monoclinic SrSc4Si5O17 (P21/m) | r2SCAN | electrons per atom (filled shells, Sc 3d): 1.1 | band centre from the valence band top (filled shells, Sc 3d): -2.74 eV | electrons per atom (filled shells, Si 3p): 0.9 | band centre from the valence band top (filled shells, Si 3p): -4.07 eV | electrons per atom (filled shells, O 2p): 5.1 | band centre from the valence band top (filled shells, O 2p): -2.38 eV
rhombohedral CsTcF6 (R-3m) | r2SCAN | other spins edge below the valence band top: 2.65 eV | other spins edge above the conduction band bottom: 0.93 eV
orthorhombic KClO3 (Pnma) | r2SCAN | electrons per atom (filled shells, K 3p): 6.0 | band centre from the valence band top (filled shells, K 3p): -10.77 eV | electrons per atom (filled shells, Cl 3p): 2.4 | band centre from the valence band top (filled shells, Cl 3p): -6.53 eV | electrons per atom (filled shells, O 2p): 4.8 | band centre from the valence band top (filled shells, O 2p): -2.46 eV
triclinic Tl2FePuO8 (P-1) | r2SCAN | magnetic moment: 0.5 μB per atom
tetragonal Ca2ZrPt3Ge4 (P-4m2) | r2SCAN | nearest neighbours (Pt–Ge): 2.50 Å | nearest neighbours (Zr–Ge): 2.70 Å | nearest neighbours (Ca–Ge): 3.20 Å
Tl2BiU3O12 (R-3m) | HSE06 | sizes of the largest moments within atomic spheres (Bi): 0.12 μB
orthorhombic Sr2CoRhIn4 (Amm2) | r2SCAN | shear modulus: 26.2 GPa | Young's modulus: 66.4 GPa | Poisson ratio: 0.27 | density: 6.78 g/cm³ | hydrostatic bulk modulus: 45.5 GPa | universal anisotropy index: 1.1
cubic La6Mg23C (Fm-3m) | r2SCAN | shear modulus: 23.9 GPa | Young's modulus: 60.0 GPa | Poisson ratio: 0.25 | density: 3.03 g/cm³ | hydrostatic bulk modulus: 40.6 GPa | universal anisotropy index: 0.65
orthorhombic Sr6Ca2MnFe7O24 (Cmm2) | r2SCAN+U | field gradient Vzz (Ca): -0.27 ×10²¹ V/m² | field gradient's asymmetry (Ca): 0.27 | quadrupole coupling size (Ca): 0.262 MHz | highest NQR line (Ca): 0.056 MHz | field gradient Vzz (Mn): 0.13 ×10²¹ V/m² | field gradient's asymmetry (Mn): 0.61
hexagonal Hf2BBi (P63/mmc) | r2SCAN | mean Bader charge (Hf): 1.57 e | mean Bader charge (B): -2.22 e | mean Bader charge (Bi): -0.92 e
Cs2Ca2P6O18·2H2O (P21/c) | r2SCAN | elastic constant (C46): -0.3 GPa
Ba8Pt4Au (Cm) | r2SCAN | states at the Fermi level per eV per atom of its element (Ba 5d): 0.47 | states at the Fermi level per eV per atom of its element (Pt 5d): 0.033 | states at the Fermi level per eV per atom of its element (Au 5d): 0.017
tetragonal EuPdPtAl2 (P4/nmm) | r2SCAN | states at Fermi level with spin-orbit coupling: 0.83 per eV per atom
orthorhombic ScFe4Si2 (Pnnm) | r2SCAN | elastic constant (C11): 196 GPa | elastic constant (C12): 114 GPa | elastic constant (C13): 115 GPa | elastic constant (C22): 220 GPa | elastic constant (C23): 62.0 GPa | elastic constant (C33): 254 GPa
triclinic HgGa2SeS3 (P1) | HSE06 | computed least direct gap: 2.38 eV | computed band gap with spin-orbit coupling: 2.35 eV | computed least direct gap with spin-orbit coupling: 2.35 eV
orthorhombic TiRhPdAu (Pmmm) | r2SCAN | formation energy: -0.6 eV per atom